Calculated properties

According to ωB97X-D3(BJ), gaseous Zr(allyl)Cl3⁻ (doublet, anion of: (allyl)trichlorozirconium) has a smallest Cl-Zr-allyl angle of 106 degrees and a largest Cl-Zr-allyl angle of 118 degrees.
At the ωB97X-D3(BJ) level, gaseous Zr(allyl)Cl3 (name: (allyl)trichlorozirconium) shows a smallest Cl-Zr-allyl angle of 105 degrees and a largest Cl-Zr-allyl angle of 117 degrees.